Computed values

Within DFT (PBEsol), Bi3Ga2In2Sb (space group Pm, monoclinic) (-3.6% biaxial strain in the (001) plane) is found to have an a-axis length of 4.578 Å, a cell parameter along the b axis of 4.616 Å, a lattice constant c of 9.981 Å, a mass per unit volume of 8.799 g/cc, a mean nearest-neighbour distance of 2.957 Å and a shortest center-to-vertex distance in the Ga coordination polyhedron of 2.882 Å. Within Stillinger-Weber (force field), ordered Cd0.5Zn0.5Se (space group P3m1, trigonal) (+1% biaxial strain in the (0001) plane) (remark: without LO-TO splitting) is found to have a highest phonon wavenumber at q = 0 (without LO–TO splitting) of 314 1/cm.